Calculated properties

* Sn4NiLu (space group Cmmm, #65): r2SCAN number of electrons in occupied 5d states per Lu atom 2.3, occupied Lu 5d band centre relative to EF -2.70 eV, number of electrons in occupied 4f states per Lu atom 14, occupied Lu 4f band centre relative to EF -5.56 eV, number of electrons in occupied 3d states per Ni atom 9.0, occupied Ni 3d band centre relative to EF -2.33 eV
* Zn5Rh6Hf (space group Cmmm, #65): r2SCAN number of electrons in occupied 5d states per Hf atom 3.0, occupied Hf 5d band centre relative to EF -3.17 eV, number of electrons in occupied 4d states per Rh atom 8.6, occupied Rh 4d band centre relative to EF -2.21 eV, number of electrons in occupied 3d states per Zn atom 10, occupied Zn 3d band centre relative to EF -6.85 eV
* ZrBa2Te4 (space group P21/m, #11): r²SCAN+rVV10 number of electrons in occupied 5p states per Ba atom 6.0, Ba 5p-band center vs. VBM (occupied states) -13.12 eV, number of electrons in occupied 4d states per Zr atom 2.9, number of electrons in occupied 5s states per Te atom 1.8, Te 5s-band center vs. VBM (occupied states) -9.99 eV, number of electrons in occupied 5p states per Te atom 4.9
* SrCa7Mn7TiO24 (space group R3m): r²SCAN+U number of electrons in occupied 3d states per Mn atom 4.8, Mn 3d-band center vs. VBM (occupied states) -4.48 eV, number of electrons in occupied 3d states per Ti atom 2.0, Ti 3d-band center vs. VBM (occupied states) -3.85 eV, number of electrons in occupied 2p states per O atom 5.1, O 2p-band center vs. VBM (occupied states) -2.74 eV